Computed values

1T-SnS2-monolayer-supported Zn6 cluster, most favorable adsorption geometry found, cluster unreacted with the surface
functional: HSE06+D3(BJ)//r2SCAN+rVV10
remark: the same calculation in r2SCAN+rVV10 missed its lab check; the flat form isn't level
per-atom atomisation energy of the adsorbed cluster into gas-phase atoms, leaving the clean slab: 0.82 eV
ΔE of fission into supported clusters of size 4 and 2: -0.02 eV

amorphous 2:1:3 indium-gallium-zinc oxide, Ga atom (bonded to 5 O; 3.68 Å from the defect) at an O vacancy holding two H (charge 0; as two H on metals; the missing O was bonded to 3 In and 1 Zn; nearest metals In at 2.0 Å, In at 2.1 Å, Zn at 2.5 Å, In at 2.6 Å and Zn at 3.2 Å)
functional: LAK on r2SCAN geometries
remark: such values missed their lab check; a learned potential made the glass; the sign means little, as η is near 1
⁷¹Ga quadrupole coupling constant (C_Q): 8.8 MHz

clean Al(110) surface after addition of 8.9 Br/nm², recoil ejection of AlBr2 from the surface, T = 0 K, supercell area 0.90 nm², outward normal recoil of the whole AlBr2 species, with its Al atom 1.16 Å deeper than the topmost atom and 2 Al–Br bonds to the surface
functional: r2SCAN
remark: this method missed its lab check on differences between elements' cohesive energies
frozen-geometry removal energy E_rem of neutral AlBr2: 2.82 eV

4H-SiC (space group P63mc), interstitial C next to interstitial O, net spin 1 μB at charge -1 and 0 μB at charge -2
functional: DD-r2SCAN
remark: such barriers missed their lab check, and real ones can be far lower
classical activation energy for electron capture at charge -1, from the CC diagram: 0.10 eV
Marcus electron-capture barrier, q = -1: 0.05 eV
hole capture barrier from Marcus theory (initial charge state -2): 2.01 eV